## Sc2Si4O11 in P-1, at 6 GPa
r2SCAN+rVV10 results
mean electron mass: 1.09 m_e

## NbSn2SSe5 in P3m1
r2SCAN+rVV10 results
density of states within about 0.2 eV of the Fermi level: 0.275 states/eV per atom

## CaZrO3 in Amm2, No. 38
M05-2X results
computed smallest direct gap: 8.623 eV
median energy of the optical transitions: 13.02 eV

## WNiP in P-62m, -1.2% uniaxial strain along [0001]
r²SCAN results
volume: 12.1 Å³/atom

## C6H6N2O2Te in P-1, at 1.5 GPa
r2SCAN+D3(BJ) results
lowest optical phonon at the zone centre (negative if imaginary): 39.72 cm⁻¹

## SrMoFeP2 in I-4m2, No. 119, parallel (FM) spin order
GGA-PBEsol results
density of states within about 0.4 eV of the Fermi level: 0.711 states/eV per atom
spin polarisation near the Fermi level: -25.86 %
largest spin moment on one atom: 1.732 μB

## SiSn in P3m1
GLLB-SC results
hole mass (harmonic mean over directions): 0.132 m_e

## Pb5CdSeTe5 in P3m1, No. 156, under biaxial strain of -0.8% in the (0001) plane
HSE results
lattice constant a: 4.480 Å
lattice constant c: 22.28 Å
density: 7.996 g/cm³
mean distance to the nearest neighbour: 3.132 Å
shortest distance from Pb to its first shell of neighbours: 3.064 Å
longest distance from Pb to its first shell of neighbours: 3.296 Å